Calculated properties

layered hexagonal (held flat) AlN with Fe on 16.7% of the cation sites (stress-free, one quasi-random Al40Fe8N48 cell) was studied in DFT-LDA (remark: not checked against measurements; an electronic state is unsure), where its a-axis lattice parameter equals 3.303 Å and its c-axis lattice constant equals 4.047 Å. An O atom (bonded to 1 In and 2 Ga; 3.20 Å from the defect) at interstitial H (charge +1; as a hydroxyl; nearest metals Ga at 2.4 Å, Ga at 2.5 Å, Ga at 2.9 Å, In at 3.0 Å and Ga at 3.1 Å) in amorphous In-Ga mixed oxide with a molar In-to-Ga ratio of 1:5 was studied in LAK on r2SCAN geometries (remark: such values missed their lab check; a learned potential made the glass; includes a lasting rearrangement of the glass), where its oxygen-17 quadrupolar coupling C_Q equals 3.63 MHz. Within PW6B95-D3(BJ)//ωB97X-D3(BJ), the gas-phase abstraction ScCp2Cl + H → ScCp2 + HCl (remark: the same calculation in ωB97M-V missed its lab check on transition metals' reaction enthalpies) is found to have a heat of reaction ΔH at 298 K of 56.1 kJ mol⁻¹. Within rev-vdW-DF2, NH<sub>3</sub> on F-precovered Ir(211) (12.8 F/nm²) (cell cross-section 1.09 nm^2) (remark: the layer rearranges into a higher form than its reference, and a lower one may exist) is found to have a shortest N–Ir bond length between adsorbate and surface of 2.12 Å and a r<sub>max</sub>(N–H), adsorbate-internal bonds of 1.04 Å. a single P adatom on the Ti(0001) surface was studied in GGA-PBEsol (remark: the same calculation in r2SCAN+rVV10 missed its lab check on barriers; the program warned about an electronic state), where its E<sub>a</sub> for hopping along the fast-diffusion direction equals 0.273 eV. Within DD-RSH-CAM, Pd on Ta's site in ferroelectric LiTaO3 in R3c (remark: a charge may not be stable) is found to have a FWHM at room temperature of the luminescence from hole capture by a centre of charge -2 of 0.79 eV. the aqueous cleavage of the Si-N bond of Si(OSiH3)2(NH2)-NHSiH3 (a cluster model of silicon oxynitride) by F⁻ with NH4⁺ (3 further explicit waters, etchant at 1 mol/L, its parts already together, an alternative to the lowest path found, associative path) was studied in PBE0-D3(BJ)/SMD//B3LYP-D4 (remark: this method missed its lab check; ωB97M-V's Si-N barriers are far below those from measured etch rates), where its Δ‡G at 25 °C (greatest increase from the reactants or any preceding local minimum) equals 44.1 kJ mol⁻¹. Within B3LYP-D4/C-PCM with no outer waters, the neutral complex [Hg(C<sub>2</sub>H<sub>4</sub>NO<sub>2</sub>)(OH)(H<sub>2</sub>O)] in water (distorted seesaw, singlet, ligand bound by 1 amine N and 1 carboxyl O; ligand, in any protonation state: glycinate) is found to have a d(Hg–N_amine) of 2.129 Å, a distance from the Hg center to the coordinated carboxyl oxygen of 2.595 Å, a r(Hg-OH) of 2.020 Å and a Hg–O(water) bond distance of 2.759 Å. Within r²SCAN, a Ga atom (bonded to 5 O; 3.59 Å from the defect) at an O vacancy (charge 0; the missing O was bonded to 1 In, 2 Ga and 1 Zn; nearest metals In at 1.6 Å, Ga at 1.7 Å, Ga at 2.3 Å, Zn at 2.8 Å and Ga at 3.4 Å) in amorphous phase of In-Ga-Zn-O with 2:3:1 cation stoichiometry (remark: such values missed their lab check; a learned potential made the glass) is found to have a ⁷¹Ga quadrupole coupling constant (C_Q) of 12.3 MHz and a quadrupole asymmetry parameter η of 0.79. Within LAK on r2SCAN geometries, an O atom (bonded to 3 In and 1 Zn; 3.91 Å from the defect) at an O vacancy with one H 3.5 Å away (charge -1; as H on metal; the missing O was bonded to 2 In and 1 Ga; the metals nearest to the vacant site are In at 1.7 Å, In at 1.8 Å, In at 2.1 Å, In at 3.0 Å and In at 3.6 Å) in amorphous In-Ga-Zn oxide (In:Ga:Zn = 4:1:1) (remark: such values missed their lab check; a learned potential made the glass; it may ionize in a larger cell; metals trap two of the electrons, and in HSE06 such forms are almost never as stable as charge +1) is found to have an oxygen-17 quadrupolar coupling C_Q of 2.19 MHz. Within HSE06 on r2SCAN geometries, an In atom (bonded to 6 O; 2.97 Å from the defect) at interstitial H (charge +1; as a hydroxyl; nearest metals Zn at 2.4 Å, In at 2.5 Å, In at 2.6 Å, In at 2.7 Å and In at 3.0 Å) in amorphous phase of In-Ga-Zn-O with 5:1:6 cation stoichiometry (remark: such values missed their lab check, which had only other elements; a learned potential made the glass; the structure isn't a minimum in HSE06) is found to have a ¹¹⁵In C_Q of 204 MHz. The ligand transfer F* + B(OCH3)3 → OCH3* + BF(OCH3)2, which hands OCH3 to a top Hf atom (originally bonded to 5 F and 3 O) on m-HfO<sub>2</sub>(-111) fluorinated to 18.3 F per nm² (1.31 nm^2 surface supercell) was studied in ωB97M-V//r2SCAN+rVV10 (remark: not checked against measurements; the starting site has a lower form; the surface is metastable, as it has a lower form), where its pre-reaction adsorption energy, negative for a bound state equals -1.03 eV and its E<sub>rxn</sub> for the most stable form of the surface found, isolated reactants to isolated products equals -0.37 eV.